Calculated properties

crystal	space group	case	functional	remark	result
monoclinic HfO2	P21/c	Ru on Hf's site, net spin 2 μB at charge 0 and 1 μB at charge -1	DFT-r2SCAN	such values missed their lab check	emission width at 0 K (electron capture at charge 0) 0.50 eV
β-silicon nitride	-	osmium substituting for silicon, net spin 1 μB at charge -5 and 0 μB at charge -6	DFT-HSE06	an unsure charge correction; such values missed their lab check	emission width at 0 K (hole capture at charge -6) 0.51 eV
4H-SiC	P63mc	vacancy of C next to a vacancy of C, on the hexagonal site of C and the quasi-cubic site of C, net spin 0 μB at charge +2 and 1 μB at charge +1	DFT-r2SCAN	such values missed their lab check	emission width at 0 K (electron capture at charge +2) 0.38 eV